DFT results

crystal  system  method  remark  +6/+5 trap level above the valence band edge of amorphous In$_2$O$_3$ [eV]
O vacancy with 2 neighboring O replaced by 2 N, near the a-HfO$_2$/a-In$_2$O$_3$ interface  2.4 Å deep in a-In$_2$O$_3$, measured from interface 1  TASK  one site in one model; the glass itself may hold the carrier; the defect moves or rebonds away from this site; an unsure charge correction; the same calculation in HSE06 missed its lab check  0.57